Eu1 K2 Nb5 O15 in No. 55; DFT-r2SCAN; site-projected magnetic moment of Eu: 6.09 μ_B
LiSGaF (LiSrGaF$_6$); DFT-HSE06; computed direct gap E$_g$^dir: 9.00 eV; computed E$_{gap}$ with SO coupling: 8.95 eV
anapaite (Ca$_2$Fe(PO$_4$)$_2$·4H$_2$O); DFT-HSE06; computed bandgap energy: 4.46 eV
Fr1 Rb1 Te2 in No. 62; r2SCAN+rVV10; E$_f$: -0.99 eV per atom
Br4 Ca1 Mg1 in No. 10; r2SCAN+rVV10 shifted to the HSE06 gap; long-wavelength refractive index: 1.81; optical permittivity ε$_{opt}$: 3.27; real refractive index (589 nm): 1.84; long-wavelength birefringence: 0.032; birefringence value (Δn) at λ = 589 nm: 0.035; Abbe no.: 35
La1 P3 Sr3 in No. 198; DFT-HSE06; computed bandgap energy: 1.83 eV
K3WCl2F6 in P-3m1; r2SCAN+U; potassium electric field gradient (V$_{zz}$): 1.42 ×10²¹ V/m²; potassium electric field gradient (EFG) asymmetry parameter: 0.75; abs(C$_Q$) for K: 2.06 MHz; highest pure quadrupole resonance frequency of potassium: 1.13 MHz; tungsten electric field gradient (V$_{zz}$): -26.7 ×10²¹ V/m²; tungsten electric field gradient (EFG) asymmetry parameter: 0.04
Cl2 H6 N2 Ni1 in No. 12; DFT-HSE06; largest sphere-integrated Ni moment magnitude: 1.66 μ_B